r2SCAN meta-GGA gives P at the Si site with added H near the interface of a HfO2/SiO2 bilayer on Si0.75Ge0.25(001) strained to match Si (d = 2.1 Å into Si0.75Ge0.25, measured from interface 1 (SiO2 on the upper (001) face of Si0.75Ge0.25)) (remark: one site in one model; includes a wider rearrangement of the stack; not checked against measurements) a H passivation (binding) energy vs. interstitial H at 6.6 Å depth in Si0.75Ge0.25, EF − E_VBM = 0 in Si0.75Ge0.25, positive if bound of 1.61 eV, an energy gained by moving H from an interstitial site 6.6 Å into Si0.75Ge0.25 to the bound site, EF at the gap centre of Si0.75Ge0.25 of 2.18 eV and a binding energy (positive if bound) relative to interstitial H 6.6 Å into the Si0.75Ge0.25, Fermi level at the CBM of Si0.75Ge0.25 of 1.93 eV.